SevenNet-l3i5 (machine-learned potential) run on Sr4NbSb3O14 (Cm) finished: elastic Debye temperature = 440.8 K